{"compound": "Lu2Au2Sn", "space_group": "P42/mnm", "method": "DFT (PBE)", "computed band gap [eV]": 0.00}
{"compound": "CsOsTeO6", "space_group": "P4122", "system": "gap: HSE06, wavelength: 589, thickness: 500", "method": "r2SCAN+rVV10 with independent particles and HSE06's gap, where absorption reaches 1 per μm", "remark": "by direct transitions alone, 0.08 eV above the indirect gap", "photon energy at which absorption reaches 1 per μm [eV]": 1.93}